Computed values

compound; space group; system; functional; mean distance to the nearest neighbour [Å]; distance between the film's outermost nuclei [Å]; shortest distance between two atoms [Å]
orthorhombic Pt₂PdB; Cmcm; (100) facet, t_film = 6.7 Å; DFT-r2SCAN; 2.177; 4.824; 2.005